Formula; Space group; System; Theory; Remark; Result; experiment
rhombohedral CrNbCSi; R3m, rhombohedral; -; AM05; -; "density of states within about 0.2 eV of the Fermi level 0.931 states/eV per atom; mean Fermi velocity 2.591 10⁵ m/s; spin polarisation near the Fermi level -10.62 %; largest spin moment on one atom 0.341 μB"; -
orthorhombic ordered W0.75Mo0.25Se1.5Te0.5; Pmm2, orthorhombic; -2% uniaxial strain along [001]; LDA; doubtful: the k-points may have missed a band edge, or a crossing of bands; electron effective mass 0.60 m_e; -
α-Ge3N4; -; +1.5% biaxial strain in the (11-20) plane; GGA-PBEsol; -; "lattice constant a 8.301 Å; lattice constant c 6.040 Å; density 5.115 g/cm³; mean distance to the nearest neighbour 1.845 Å; shortest distance from N to its first shell of neighbours 1.840 Å; longest distance from N to its first shell of neighbours 1.867 Å"; unstrained Ge3N4 (α, P31c): a = 8.196, c = 5.93 Å, density = 5.25 g/cm³
MgZnSi2N4; P21; -1.5% uniaxial strain along [001]; MACE-MPA-0 (machine-learned potential); -; volume 11 Å³/atom; -